DFT results

r²SCAN run on Pt5Pd [Cmmm] finished: density = 19.67 g/cm³, decomposition energy (negative if stable) = 5 meV per atom, E_coh = 5.43 eV/atom, density of states at the Fermi energy = 1.79 per eV per atom
r²SCAN run on Sn3Au2RhNa3 [P-62m] finished: net magnetization = 0.00 Bohr magnetons per atom